Simulation summary

pyridine adsorbed on amorphous SiO2 with 4.1 F per nm², coverage 0.69 per nm², intact
functional: HSE06-D3//r²SCAN+rVV10
remark: not checked against measurements; one small patch, and a learned potential made the glass; the surface is metastable, as it has a lower form
adsorption energy (negative if bound): -0.67 eV

fluorine-passivated β-Ga2O3(010) with 11.6 fluorine atoms per nm², ligand transfer F* + SiCl4 → Cl* + SiFCl3, which hands Cl to a top Ga atom (originally bonded to 3 F and 2 O; already with 2 Cl in place of as many F), 1.37 nm² cell
functional: r²SCAN+rVV10
remark: this method missed its lab check on barriers; the surface is metastable, as it has a lower form
activation barrier (from the adsorbed state): 2.24 eV
transition-state energy (relative to the separated reactants): 1.55 eV
overall barrier (largest rise from any state to a later one, desorption included): 2.24 eV

CH3CH* dissociation into CH3* and CH* on Cu(111)
functional: rev-vdW-DF2
remark: this method missed its lab check
activation barrier from the adsorbed reactant: 1.32 eV

isolated neutral Cl–Rb atom pair, lowest electronic state found, relative to the separate atoms
functional: scalar-relativistic ωB97M-V
remark: not checked against measurements
interaction energy (0.2 Å apart): 11515.0 eV
interaction energy (0.25 Å apart): 7050.7 eV
interaction energy (0.3 Å apart): 4596.2 eV
interaction energy (0.35 Å apart): 3173.2 eV
interaction energy (0.4 Å apart): 2293.6 eV
interaction energy (0.45 Å apart): 1678.1 eV

B substitutional at the S site of freestanding single-layer 2H-MoS2
functional: rev-vdW-DF2
remark: such values missed their lab check
transition level above valence band (+1/0): -0.19 eV
transition level below conduction band (+1/0): 1.92 eV
transition level relative to the vacuum level (+1/0): -6.35 eV
transition level above valence band (0/-1): 0.68 eV
transition level below conduction band (0/-1): 1.05 eV
transition level relative to the vacuum level (0/-1): -5.48 eV

a free-standing (101) film of 6 cation layers cut from tetragonal (P42/nmc) HfO2, indexed on a 3.6 × 3.6 × 5.2 Å cell, bare, doped with 1 Ca for Hf and 1 O vacancy per 45 Å² cell, dopants in the second cation layer
functional: r²SCAN+rVV10
remark: not checked against measurements; the doped film is only metastable; the k-mesh can miss a band edge
ionisation energy (face near the dopants): 6.26 eV
ionisation energy (far face): 7.16 eV
electron affinity (face near the dopants): 1.81 eV
electron affinity (far face): 2.71 eV
calculated band gap (counting any surface states): 4.5 eV

isolated V atom on substrate-free 1H-WSe2 single layer with a through-thickness Se divacancy, one Se atom missing from each face at the same lateral site
functional: RPBE on r²SCAN+rVV10 geometries
remark: the same calculation in r2SCAN+rVV10 missed its lab check
binding energy (at its deepest site, against the free atom, positive if bound): 3.06 eV
energy relative to the free atom (at the transition state for passing through): -1.09 eV
energy relative to an adatom on the pristine sheet (at its deepest site): -1.90 eV
energy relative to an adatom on the pristine sheet (at the transition state for passing through): 0.07 eV

one Cs atom on suspended single-layer 1H-WS2 containing one W vacancy
functional: r²SCAN+rVV10
remark: not checked against measurements
barrier to pass through the sheet from where it lands: 6.23 eV

amorphous Ti42Si8N50 with one Ti atom replaced by Na, mean over sites
functional: r2SCAN meta-GGA
remark: not checked against measurements; a learned potential made the glass; some hops differ from the host atom's; some hops don't start from their lowest state; sites were chosen for an easy hop of the host's atom
binding energy to a neighbouring Ti vacancy (positive if they attract): -0.40 eV

cleavage of the Ge–Si bond by HF in water for the Ge(SiH3)(OH)2-SiH3 cluster model of SiGe, 3 further explicit waters, etchant at 1 mol/L, an alternative to the lowest path found, direct path with no adduct
functional: PBE0-D3(BJ)/SMD//B3LYP-D4
remark: this method missed its lab check; ωB97M-V's barriers for Ge and SiGe are far above those from measured etch rates
Gibbs energy barrier at 25 °C (largest rise from the reactants or any minimum reached first): 148.3 kJ/mol

gas-phase electron-impact dissociative ionization Nb(OH)2 + e⁻ → OH⁺ + Nb(OH) + 2e⁻
functional: r²SCAN-D4//ωB97X-D3(BJ)
remark: not checked against measurements
thermochemical threshold energy at 0 K: 18.37 eV

gaseous MoEtCl, name: chloro(ethyl)molybdenum
functional: PBE0-D3(BJ)//ωB97X-D3(BJ)
remark: not checked against measurements
vertical ionization energy: 7.86 eV
adiabatic ionization energy: 7.64 eV
vertical electron affinity: 0.47 eV
adiabatic electron affinity (the anion is rearranged): 1.05 eV
anion vertical detachment energy (the anion is rearranged): 2.40 eV

a-InGaZnO4 (low density, 5.24 g/cc), O atom (bonded to 1 In and 2 Ga; 3.07 Å from the defect) at an O vacancy (charge 0; the missing O was bonded to 1 In, 1 Ga and 1 Zn; nearest metals Ga at 1.4 Å, Zn at 1.8 Å, In at 2.2 Å, Zn at 3.0 Å and In at 3.5 Å)
functional: HSE06 on r²SCAN geometries
remark: such values missed their lab check; a learned potential made the glass
quadrupole coupling C_Q of ¹⁷O: 5.51 MHz

argutite (GeO2), point defect Sb_Ge, charge +1, no free-carrier scattering, 1e20 defects/cm³
functional: r²SCAN + T-matrix and Boltzmann transport
remark: this method missed its lab check on dopants that give free carriers; the defect's scattering is probably a little low
mean phonon-defect scattering rate from the force-constant change alone (1.5 THz): 0.065 ns⁻¹
mean phonon-defect scattering rate from the force-constant change alone (2 THz): 0.18 ns⁻¹
mean phonon-defect scattering rate from the force-constant change alone (3 THz): 0.85 ns⁻¹
mean phonon-defect scattering rate from the force-constant change alone (4 THz): 3.9 ns⁻¹
mean phonon-defect scattering rate from the force-constant change alone (6 THz): 16 ns⁻¹
mean phonon-defect scattering rate from the force-constant change alone (8 THz): 23 ns⁻¹

splitting of the Si–N linkage of Si(OSiH3)(NH2)2-NHSiH3 (a molecular model of silicon oxynitride) by a molecule of HF in aqueous media, 3 further explicit waters, etchant at 1 mol/L, associative path
functional: LC-ωPBE-D3(BJ)/SMD//B3LYP-D4
remark: this method missed its lab check; the change with temperature is unreliable; probably overstates the barrier, as another protonated group would leave first; ωB97M-V's Si-N barriers are far below those from measured etch rates
log10 of the Eyring rate per bond in s⁻¹ (80 °C, 1 mol/L of etchant): 3.7

AlCl3 on H-terminated Ge(110), all top-layer Ge dangling bonds capped by H, coverage 0.74 per nm², intact
functional: r²SCAN+rVV10
remark: not checked against measurements; counts from the monomer, though the vapour can be largely dimers
adsorption energy (negative if bound): -0.76 eV

the reaction SiCl3I* → SiCl2I* + Cl* on Si-terminated MnP-type RhSi(011) (axes b < a < c)
functional: harmonic transition-state theory on RPBE//rev-vdW-DF2
remark: further bonds break past the saddle
log10 of the backward rate constant in s⁻¹ (300 °C, per site at unit coverages): -1.1
log10 of the reaction probability per collision from the gas (300 °C): -10.2

the aqueous equilibrium [Ge(OH)4] + C2H5NO2 ⇌ [Ge(C2H4NO2)(OH)3] + H2O, ligand, in any protonation state: acetohydroxamate
functional: ωB97M-V/SMD//B3LYP-D4 with no outer waters
remark: not checked against measurements, and ωB97M-V/SMD's mean absolute error on binding constants is 8.1 log units
log10 of the equilibrium constant at 25 °C: 2.4
standard Gibbs energy of reaction at 25 °C: -13.8 kJ/mol

α-Al2O3 (R-3c, No. 167), N_O-C_O associate, charge -1
functional: r2SCAN meta-GGA
remark: such values missed their lab check
initial-state O 1s binding-energy shift from the perfect crystal (one atom 2.4 Å from the defect's centre): -1.30 eV
initial-state O 1s binding-energy shift from the perfect crystal (one atom 2.5 Å from the defect's centre): -0.71 eV
initial-state O 1s binding-energy shift from the perfect crystal (mean over 2 atoms 2.6 Å from the defect's centre): -0.74 eV
initial-state O 1s binding-energy shift from the perfect crystal (one atom 3.0 Å from the defect's centre): -0.55 eV
initial-state O 1s binding-energy shift from the perfect crystal (one atom 3.5 Å from the defect's centre, the lower in value of 2 sorts there): -0.33 eV
initial-state O 1s binding-energy shift from the perfect crystal (one atom 3.5 Å from the defect's centre, the higher in value of 2 sorts there): -0.23 eV

cyclo[C(CH2CH3)(SiCl2)CHCHCHCH]* → cyclo[C(CH2CH3)(SiCl)CHCHCHCH]* + Cl* on CsCl-type RuSi(110) with mixed Ru/Si termination
functional: r²SCAN+rVV10//rev-vdW-DF2
remark: the same calculation in rev-vdW-DF2 missed its lab check
activation barrier from the adsorbed reactant: 0.68 eV

gaseous HfCl3(OMe)⁻, doublet, anion of: trichloro(methoxo)hafnium
functional: ωB97X-D3(BJ)
largest Cl-Hf-O angle: 147 degrees

bare Ru(0001), reaction [C2H5S]* + Ru(EtCp)2 → EtCp* + [C2H5S]Ru(EtCp) (Ru(EtCp)2 = bis(ethylcyclopentadienyl)ruthenium) at a full inhibitor layer of diethyl sulfide (bound by Et2S → C2H5S* + C2H5*; 2.5 per nm²), 1.57 nm² cell
functional: rev-vdW-DF2//r²SCAN+rVV10
remark: not checked against measurements
reaction energy (from the separated reactants to the adsorbed products): 1.36 eV
reaction energy (from the separated reactants to the separated products): 2.45 eV

polar orthorhombic (Pca2_1) Hf0.5Zr0.5O2, Al on 6.25% of cation sites, Ga on 6.25% of cation sites, compensating O vacancies on 3.12% of O sites, stress-free, one quasi-random Hf14Zr14Al2Ga2O62 cell, uniform polarization reversal with oxygen crossing the cation planes, through Pbcm
functional: r²SCAN+rVV10
remark: this method missed its lab check; the polar phase is strongly distorted; includes an atom's hop to another site; real films switch at far lower fields
intrinsic coercive field from the path's steepest slope (forward): 23.7 MV/cm
intrinsic coercive field from the path's steepest slope (backward): 13.5 MV/cm

tetragonal TiPbO3, point defect H_i
functional: DD-RSH-CAM
distance from the H atom to its nearest neighbour, O (charge +1): 0.95 Å
distance from the H atom to its nearest neighbour, O (charge 0): 0.96 Å
distance from the H atom to its nearest neighbour, Ti (charge -1): 1.65 Å

gas-phase dissociative ionization e⁻ + AlH(NHtBu) → AlH + NHtBu⁺ (rearranged) + 2 e⁻
functional: CCSD(T)//ωB97X-D3(BJ)
remark: not checked against measurements
thermochemical threshold energy at 0 K: 7.84 eV

ZrB2 (P6/mmm, No. 191), point defect Ni_i
functional: PBEsol on r²SCAN geometries
remark: not checked against measurements; may not be converged with the cell's size; it pushes an atom of B off its site
solution energy (against bulk Ni): 5.80 eV

amorphous Ga-Zn oxide (Ga:Zn = 1:5), O atom (bonded to 1 Ga and 2 Zn at 1.78 to 1.91 Å), defect-free, quenched sample 1
functional: r²SCAN with semicore states
remark: such values missed their lab check; a learned potential made the glass
quadrupole coupling C_Q of ¹⁷O: 4.42 MHz

a single Fe adatom on Ni(111)
functional: transition-state theory on RPBE
remark: the same calculation in r2SCAN+rVV10 missed its lab check on barriers; only a scale, as the barrier is under 3 kT
rate per path of hopping in the easiest direction (100 °C): 1.4e+11 s⁻¹
rate per path of hopping in the easiest direction (250 °C): 3.2e+11 s⁻¹
rate per path of hopping in the easiest direction (400 °C): 5.1e+11 s⁻¹

a-HfO2/a-InGa3Zn2O8 stack, model's 3 O atoms bonded to two In, one Ga and one Zn in the amorphous InGa3Zn2O8 in a stack
functional: PBEsol on HSE06 geometries
remark: atoms' shifts narrowly missed their lab check; one small model of the interface
mean initial-state O 1s binding-energy shift (relative to the mean line inside the amorphous InGa3Zn2O8): -0.01 eV
lowest initial-state O 1s binding-energy shift (relative to the mean line inside the amorphous InGa3Zn2O8): -0.32 eV
highest initial-state O 1s binding-energy shift (relative to the mean line inside the amorphous InGa3Zn2O8): 0.17 eV

HCHO adsorbed on Al/Ni-terminated NiAl(110)
functional: rev-vdW-DF2
remark: this method missed its lab check on binding energies
harmonic free energy of adsorption at 10 Pa (200 °C): 0.10 eV
harmonic free energy of adsorption at 10 Pa (300 °C): 0.37 eV
harmonic free energy of adsorption at 10 Pa (400 °C): 0.63 eV

periodic bulk crystal of NiCl2 (R-3m), etch reaction NiCl2(s) + 2 Htfac(g) → Ni(tfac)2(g) + 2 HCl(g) (tfac = trifluoroacetylacetonate)
functional: rev-vdW-DF2//r²SCAN+rVV10
remark: only r2SCAN+rVV10 has a lab check's verdict; another spin state is close in energy
overall reaction energy per atom removed: 1.11 eV

a free-standing (001) film of 6 cation layers cut from tetragonal (P42/nmc) Hf0.5Zr0.5O2, indexed on a 3.6 × 3.6 × 5.2 Å cell, Hf and Zr in alternate planes, at -1.5% biaxial strain, bare
functional: r²SCAN+rVV10
remark: the same calculation in HSE06 missed its lab check; the k-mesh can miss a band edge
ionisation energy (from the bulk band edge, mean of both faces): 8.22 eV